{"formula": "AlLu2Ni2", "sg": "Immm, orthorhombic", "xc": "DFT-r2SCAN", "remark": "not checked against measurements", "share of the projected density of states at the Fermi level (Lu s orbitals) [%]": 3, "share of the projected density of states at the Fermi level (Lu p orbitals) [%]": 2, "share of the projected density of states at the Fermi level (Lu d orbitals) [%]": 37, "share of the projected density of states at the Fermi level (Ni s orbitals) [%]": 2, "share of the projected density of states at the Fermi level (Ni p orbitals) [%]": 3, "share of the projected density of states at the Fermi level (Ni d orbitals) [%]": 31}
{"formula": "amorphous mixed oxide of indium, gallium and zinc in the atomic proportions 1:2:1", "case": "In atom (bonded to 6 O; 2.66 Å from the defect) at an O vacancy with two H 2.2 and 4.7 Å away (charge +2; as one H on metal and a hydroxyl; the missing O was bonded to 2 In, 1 Ga and 1 Zn; the metals nearest to the vacant site are Zn at 2.0 Å, Ga at 2.1 Å, In at 2.5 Å, In at 2.9 Å and Ga at 3.2 Å)", "xc": "LAK on r²SCAN geometries", "remark": "such values missed their lab check, which had only other elements; a learned potential made the glass", "quadrupole coupling C_Q of ¹¹⁵In [MHz]": 163}
{"formula": "polar orthorhombic (Pca21) Hf0.5Zr0.5O2 with Ba on 3.12% of the cation sites and compensating vacancies on 1.56% of the O sites", "case": "clamped to the polar phase's (111) plane at +2% biaxial strain, in its own lowest orientation, one quasi-random Zr16Hf15BaO63 cell", "xc": "r²SCAN+rVV10", "volume per cation site [Å³]": 34.60, "mean in-plane stress (positive if tensile) [GPa]": 6.1}
{"formula": "bare W(110) surface", "case": "C atom (bonded to 2 H, N and C; one of 3 alike) of intact adsorbed NEt3, at a coverage of 0.88/nm²", "xc": "r²SCAN on r²SCAN+rVV10 geometries", "Bader charge of C (ground state) [e]": 0.31, "Bader charge of C (with the core hole, counting its charge) [e]": -0.77, "adsorbate's gain of Bader electrons with the core hole (which overstates the charge transfer)": 0.41, "range of the initial-state C 1s shifts over the like atoms (highest less lowest) [eV]": 0.14}
{"formula": "wurtzite AlN", "sg": "P63mc", "case": "S on N's site next to S on N's site, charge -1, spin 1/2, about Cs symmetry, nucleus: Al with 4 N at 1.88 to 1.91 Å, 3.27 Å from the atom with the most spin", "xc": "DFT-HSE06", "remark": "the isotropic part lacks core polarization", "isotropic ²⁷Al hyperfine coupling a [MHz]": 36.4, "axial ²⁷Al hyperfine coupling b (A∥ = a + 2b) [MHz]": 1.44}
{"formula": "an O vacancy near the interface of GeO2 on Ge(111)", "case": "0.6 Å into the amorphous GeO2 from interface 1, at a site bonded to 2 Ge", "xc": "DFT-HSE06", "remark": "one site in one model; one charge is only metastable; this method missed its lab check", "vertical level above valence band of Ge (charge -2 to -1) [eV]": 0.76, "relaxation energy after the vertical transition (charge -2 to -1) [eV]": 0.33, "mass-weighted displacement ΔQ between the charge states (-1/-2) [amu^½ Å]": 5.4}
{"formula": "trimethylsilylated α-cristobalite SiO2(101) with 2.4 OSiMe3 and 2.4 OH per nm²", "case": "etch step (*O)Si(CH3)3 + HF(g) + MeOH(g) → (*O)SiF(CH3)2 + CH3OH(g) + CH4(g) (HF replacing CH3, with MeOH as the proton's relay), 1.63 nm² surface cell", "xc": "HSE06-D3(BJ)//r²SCAN+rVV10", "remark": "r2SCAN+rVV10 missed its lab check on barriers", "activation barrier (from the adsorbed state) [eV]": 2.34, "transition-state energy (relative to the separated reactants) [eV]": 1.10, "reverse barrier (from the adsorbed products) [eV]": 3.68}
{"formula": "gaseous Ni(CO)3(PMe3)", "case": "name: tricarbonyl(trimethylphosphine)nickel", "xc": "G0W0@ωB97X-D3(BJ)//ωB97X-D3(BJ)", "remark": "not checked against measurements", "binding energy of occupied level 1 (counted from the highest, with levels of like energy grouped) [eV]": 7.5, "binding energy of occupied level 2 (counted from the highest, with levels of like energy grouped) [eV]": 7.7, "binding energy of occupied level 3 (counted from the highest, with levels of like energy grouped) [eV]": 8.6, "binding energy of occupied level 4 (counted from the highest, with levels of like energy grouped) [eV]": 10.4, "binding energy of occupied level 5 (counted from the highest, with levels of like energy grouped) [eV]": 12.3, "binding energy of occupied level 6 (counted from the highest, with levels of like energy grouped) [eV]": 14.1}